DFT results

When Ni(PF₃) at Ni-terminated Ni₂Si(100) (δ phase, b < a < c axis convention) precovered by 1.9 PF₃ per nm² (A = 1.05 nm²) is calculated with rev-vdW-DF2 (remark: this method missed its lab check on clean surfaces), the formation energy (against Ni(s), HF(g), PH3(g) and H2(g)) is -2.97 eV and the change in adsorption energy from the clean surface (positive if weaker) is 0.02 eV.